Computed values

Within HISS, trigonal PtNi3Si5 (P3m1) is found to have a density of states within about 0.4 eV of the Fermi energy of 0.224 states/eV per atom.
A Pd_Ni center (4-fold site) in orthorhombic Ca2Ni3ZnSi4 (C222) (substitution level 1/9) was studied in GGA-PBEsol, where its density of states within about 0.4 eV of the Fermi energy equals 0.427 states/eV per atom.